Computed values

* zinc-blende InP, P self-interstitial ($\mathrm{P_{i}}$), charge +2, spin 1/2, about C3v symmetry, nucleus: P with 4 In at 2.50 to 2.57 Å, 4.93 Å from the atom with the most spin, mean of 3 alike: DD-PBE0 on HSE06 geometries (remark: this charge is never the stable one; the isotropic part lacks core polarization) isotropic ³¹P hyperfine coupling a 20.5 MHz, axial ³¹P hyperfine coupling b (A∥ = a + 2b) 3.69 MHz
* zinc-blende GaP in F-43m, vacancy of P, charge -2, spin 1/2, about C2 symmetry, nucleus: P with 4 Ga at 2.35 to 2.56 Å, 2.56 Å from the atom with the most spin, mean of 2 alike: r2SCAN on HSE06 geometries (remark: this charge is never the stable one; the isotropic part lacks core polarization) isotropic ³¹P hyperfine coupling a 247 MHz, axial ³¹P hyperfine coupling b (A∥ = a + 2b) 11.7 MHz